Simulation summary

At the rVV10 level, GeTiTe$_{3}$ in #148 shows an atomic volume of 29.4 A^3/atom.
At the HSE06 hybrid DFT level, Nb$_{3}$VN$_{4}$ in #156 shows a calculated electronic band gap of 0.00 eV.
At the r2SCAN meta-GGA level, NbMoPt$_{4}$ in #47 shows a length of lattice vector a of 2.784 Å, a lattice parameter b of 3.966 Å, a cell parameter along the c axis of 8.417 Å, a crystal density of 17.32 g/cc, a mean distance to the closest neighbouring atom of 2.760 Å and an average distance from Nb to its 12 nearest neighbors of 2.804 Å.
At the HSE06 hybrid DFT level, a thallium-for-lead substitution (7-fold site) in CsK$_{3}$Mg$_{2}$Pb$_{2}$ in #6 (25% Tl doping) shows a calculated ε(lowest unoccupied) − ε(highest occupied) of 0.000 eV.
According to DFT (PBEsol), a neutral titanium-on-strontium antisite defect in Sr$_{2}$ZrTiO$_{6}$ in #12 (periodic cell with 30 atoms) has a total spin magnetic moment of the cell of 1.999 μ_B and a largest atomic spin magnetic moment of 0.589 μ_B.
At the r2SCAN+D3(BJ)-ATM level, a 2D slab of In$_{2}$Sb$_{4}$Se$_{4}$Te$_{5}$ in #8 (2-layer) shows a calculated direct gap E$_{g}$,dir of 0.522 eV.
According to DFT (PBEsol), the ordered NbW$_{0.5}$Mo$_{0.5}$(110) surface in #225 (4.5 Å thick film) has a γ$_{surf}$ of 2.95 J m-2.
At the DFT (PBEsol) level, the (010) surface of MgCdO2 in Pmmn (9.0 Å film) shows an EA of 3.72 eV.
At the r2SCAN meta-GGA level, B2 VRu in Pm-3m shows a N(E) within ~0.4 eV of E$_{F}$ of 1.575 states/eV per atom.
At the HSE06 hybrid DFT level, a cobalt-for-platinum substitution in Mg$_{6}$PtIn$_{2}$ in #157 (sublattice concentration 1/6) shows an energy of substitution of 3.36 eV.
According to vdW-DF3-opt1, the RuSn(110) surface in #221 (13.6 Å thick film) (remark: doubtful) has a work function φ of 4.80 eV.
According to rVV10, the neutral tellurium self-interstitial in ordered HfSe$_{1.75}$Te$_{0.25}$ in #156 (periodic cell with 36 atoms) has a N(E) within ~0.4 eV of E$_{F}$ of 0.211 states/eV per atom.